Simulation summary

PBEsol predicts that Mn3Ni3AsP2 (space group P-6) has a unit cell dimension a of 5.884 angstrom, a c of 3.427 angstrom, a density ρ of 7.722 g/cc, an avg. NN distance rNN of 2.268 angstrom, a smallest first-neighbour distance of arsenic of 2.263 angstrom and a longest center-to-vertex distance in the As coordination polyhedron of 2.263 angstrom.